At the r2SCAN meta-GGA level, palladium at the copper position in monoclinic Pt$_{2}$CuS$_{4}$ (space group P2/m) (1 in 4) shows a unit-cell parameter a of 6.220 angstrom, a length of lattice vector b of 6.963 angstrom, a lattice constant c of 6.443 angstrom, a ⟨d$_{NN}$⟩ (dopant site, 4-fold coordination) of 2.368 angstrom and a lattice volume change on a per-atom basis of 0.834 %.